Computed values

## Mg4RhIrGe2 in P-6m2
r²SCAN results
maximum ρλ over the transport axes: 114 ×10⁻¹⁶ Ω m²